Computed values

With DFT (PBEsol), we obtain for the (311) surface of Ti<sub>3</sub>Sb (#221) (film thickness 12.4 Å) a work function of 3.8 eV. Calculations on a neutral Y-on-Sc antisite in YSc4 (C2/m) (30-atom cell, Y-rich) with r2SCAN+D3(BJ) yield a defect formation energy of 0.2 eV. With DFT (r2SCAN), we obtain for the (001) surface of Co<sub>2</sub>Al<sub>3</sub> (#139) (film thickness 14.1 Å) a theoretical band gap of 0.0 eV. With hybrid DFT (HSE06), we obtain for Cs<sub>2</sub>AgCoI<sub>4</sub>Cl<sub>2</sub> (#12) a theoretical band gap of 1.5 eV. With MS1, we obtain for Br substituting for Se (site 2 of 2) in ordered PbS<sub>0.375</sub>Se<sub>0.5</sub>Te<sub>0.125</sub> (#123) (1/8 substitution) (remark: doubtful) a net spin moment of the cell of 0.276 μB and a largest spin moment on one atom of 0.036 μB. With DFT (r2SCAN), we obtain for a neutral Y-site vacancy in K<sub>2</sub>YBiS<sub>4</sub> (#10) (periodic cell with 32 atoms) a mean outward shift of the defect site's first shell of neighbours of 0.207 Å and a largest shift of a host atom of 0.275 Å. Calculations on a neutral interstitial N atom in KBaTa<sub>2</sub>O<sub>6</sub> (#225) (30-atom supercell, elemental reference states) with SG4 (remark: doubtful: it includes the strain energy of another functional's geometry) yield a defect formation energy of 3.0 eV. Calculations on the (010) surface of Ba3Al2GeSi (Imm2) (12.5 Å film) with HISS yield a work function of 3.1 eV.